DFT results

When GdPd6Sn(111) in Fm-3m, cubic is calculated with DFT (r2SCAN), the surface energy γ is 1.29 J m⁻².